Computed values

| crystal | space group | system | functional | remark | result |
|---|---|---|---|---|---|
| CaPtAl | Pnma | dilute Mg solute | r2SCAN | it replaces Al | heat of solution at saturation 0.02 eV; change of volume 5.2 Å³ per solute atom |
| Co$_{2}$B | I4/mcm, #140 | dilute Si solute | r2SCAN | it replaces Co | heat of solution at saturation 0.91 eV; change of volume 0.0 Å³ per solute atom |
| AlB2-type MnB2 | P6/mmm | dilute Y solute on Mn's site | r2SCAN | - | heat of solution at saturation 3.48 eV; change of volume 13.7 Å³ per solute atom |
| CrNiP | Pnma, #62 | dilute Co solute | r2SCAN | it replaces Ni | heat of solution at saturation 0.07 eV; change of volume -2.4 Å³ per solute atom |
| rock salt TiC | - | dilute oxygen-for-carbon substitution (OC) | r2SCAN | - | heat of solution at saturation -0.30 eV; change of volume -0.8 Å³ per solute atom |
| Heusler Co2MnSi | Fm-3m | dilute As solute | r2SCAN | it replaces Si | heat of solution at saturation 0.16 eV; change of volume 3.3 Å³ per solute atom |
| Ir$_{3}$Si$_{4}$ | Pnma, #62 | dilute Ga solute | r2SCAN | it replaces Si | heat of solution at saturation -0.28 eV; change of volume 1.4 Å³ per solute atom |
| ScNiSn | P$\bar{6}$2m, #189 | dilute Al solute | r2SCAN | it replaces Sn | heat of solution at saturation 0.30 eV; change of volume -5.6 Å³ per solute atom |
| Heusler Co2FeGe | Fm-3m | dilute Ga solute | r2SCAN | it replaces Ge | heat of solution at saturation -0.07 eV; change of volume -1.1 Å³ per solute atom |
| SrCu$_{4}$Sn$_{2}$ | I4/mcm, #140 | dilute Al solute | r2SCAN | it replaces Sn | heat of solution at saturation 0.45 eV; change of volume -6.8 Å³ per solute atom |
| ScB$_{9}$N | R$\bar{3}$m, #166 | dilute hafnium-for-scandium substitution (HfSc) | r2SCAN | - | heat of solution at saturation 1.40 eV; change of volume -0.3 Å³ per solute atom |
| Ba2Mn3Sb2O2 | I4/mmm | dilute Ag solute | r2SCAN | it replaces Mn | heat of solution at saturation 0.03 eV; change of volume -2.6 Å³ per solute atom |
| Cr2AlC MAX phase | P63/mmc | dilute Si solute | r2SCAN | it replaces Al | heat of solution at saturation 0.30 eV; change of volume -3.2 Å³ per solute atom |
| Sc$_{3}$SnC | Pm$\bar{3}$m, #221 | dilute In solute | r2SCAN | it replaces Sn | heat of solution at saturation -0.15 eV; change of volume 1.0 Å³ per solute atom; strongest binding with a neighbouring vacancy -0.16 eV |
| Sc$_{3}$S$_{4}$ | C2/m, #12 | dilute Al solute | r2SCAN | it replaces Sc | heat of solution at saturation 0.62 eV; change of volume -4.2 Å³ per solute atom |
| La$_{3}$Ni$_{3}$Zn | Cmcm, #63 | dilute Ga solute | r2SCAN | it replaces Zn | heat of solution at saturation 0.12 eV; change of volume 0.9 Å³ per solute atom |
| hexagonal Ta$_{2}$N | P$\bar{3}$1m, #162 | dilute Al solute | r2SCAN | it replaces Ta | heat of solution at saturation 1.74 eV; change of volume -2.0 Å³ per solute atom |
| B33 TiNi | - | dilute Al solute | r2SCAN | it replaces Ti | heat of solution at saturation 0.70 eV; change of volume -2.1 Å³ per solute atom |
| ZrSiSe | P4/nmm, #129 | dilute P solute | r2SCAN | it replaces Si | heat of solution at saturation 0.28 eV; change of volume -0.6 Å³ per solute atom |
| Nb5N6 | P63/mcm | dilute Mg solute on Nb's site | r2SCAN | - | heat of solution at saturation -0.45 eV; change of volume -1.6 Å³ per solute atom |
| Ti$_{3}$ZnN | Pm$\bar{3}$m, #221 | dilute Ag solute | r2SCAN | it replaces Zn | heat of solution at saturation 0.11 eV; change of volume 2.1 Å³ per solute atom |
| SrMo$_{6}$S$_{8}$ | R$\bar{3}$, #148 | dilute Al solute | r2SCAN | it replaces Sr | heat of solution at saturation 1.18 eV; change of volume -4.7 Å³ per solute atom |
| Co2Si-type Ni$_{2}$Ge | - | dilute Sb solute | r2SCAN | it replaces Ge | heat of solution at saturation 0.88 eV; change of volume 7.1 Å³ per solute atom |
| Ti$_{3}$SiN$_{2}$ | P6$_{3}$/mmc, #194 | dilute Ga solute | r2SCAN | it replaces Si | heat of solution at saturation -0.18 eV; change of volume 2.4 Å³ per solute atom |
| NbSiAs | P4/nmm | dilute B solute on Si's site | r2SCAN | - | heat of solution at saturation 1.08 eV; change of volume -8.2 Å³ per solute atom |
| Ca$_{2}$Zn$_{15}$Ga$_{2}$ | R$\bar{3}$m, #166 | dilute Mo solute | r2SCAN | it replaces Ga | heat of solution at saturation 1.25 eV; change of volume 0.8 Å³ per solute atom |
| V$_{3}$B$_{2}$ | P4/mbm, #127 | dilute yttrium-for-vanadium substitution (Y$_{\mathrm{V}}$) | r2SCAN | - | heat of solution at saturation 4.58 eV; change of volume 12.0 Å³ per solute atom |
| Co$_{2}$N | Pnnm, #58 | dilute Si solute | r2SCAN | it replaces Co | heat of solution at saturation 3.07 eV; change of volume 5.1 Å³ per solute atom |
| Cu7Ag | Fm-3m | dilute Mn solute | r2SCAN | it replaces Ag | heat of solution at saturation -0.33 eV; change of volume -2.8 Å³ per solute atom; solute moment 3.9 μB |
| hexagonal WN | P$\bar{6}$m2, #187 | dilute Ru solute | r2SCAN | it replaces W | heat of solution at saturation 0.30 eV; change of volume 1.0 Å³ per solute atom |
| Hf$_{2}$PdSb$_{3}$ | P$\bar{4}$m2, #115 | dilute Mn solute | r2SCAN | it replaces Pd | heat of solution at saturation 0.17 eV; change of volume 2.5 Å³ per solute atom; solute moment 4.1 μB |
| hexagonal Sb2Te | P-3m1 | dilute Si solute | r²SCAN+rVV10 | it replaces Sb | heat of solution at saturation 0.54 eV; change of volume -12.6 Å³ per solute atom |